First-principles data

Formula, System, Theory, Remark, Result
O vacancy with added H near the amorphous HfO2/amorphous InGaZnO4 interface, 5.7 Å into the amorphous HfO2 from interface 1, HISS, one site in one model; a lower structure may be missing; not checked against measurements, binding energy (positive if bound) relative to a free H atom (charge +2 before and after) -0.29 eV
amorphous indium gallium zinc oxide with an atomic ratio of In:Ga:Zn = 2:3:1, "O atom (neighbours Ga at 1.84 Å (which has 4 O), Ga at 2.06 Å (5 O), In at 2.38 Å (6 O), In at 2.45 Å (6 O); 2.3 Å from the defect) at an O vacancy with one H 5.5 Å away (charge +1; as H on metal; the missing O was bonded to 1 In and 2 Ga; the metals nearest to the vacant site are Ga at 1.8 Å, Ga at 2.1 Å, In at 2.3 Å, Ga at 2.8 Å and Ga at 3.3 Å)", LAK on r²SCAN geometries, such values missed their lab check; a learned potential made the glass, quadrupole coupling C_Q of ¹⁷O -3.42 MHz; field-gradient asymmetry η 0.32